Computed values

alpha-Al2O3, carbon–silicon complex (CAl–SiAl), ground-state structure at each charge state q
functional: HSE06 hybrid DFT
remark: not checked against measurements
formation enthalpy change ΔHf of the defect (q = +2, EF = E_VBM) at -1.5% hydrostatic volumetric strain: -33 meV
formation enthalpy change ΔHf of the defect (q = +2, EF = E_VBM) at +1.5% hydrostatic volumetric strain: 23 meV
E_form(ε_biax = -2%) − E_form(ε_biax = 0), (001) plane, q = +2, EF = EV: -256 meV
E_form(ε_biax = +2%) − E_form(ε_biax = 0), (001) plane, q = +2, EF = EV: 613 meV
change in defect formation energy at -1% strain under uniaxial stress along [100], charge state +2, Fermi level at the VBM: -41 meV
change in defect formation energy at +1% strain under uniaxial stress along [100], charge state +2, Fermi level at the VBM: 111 meV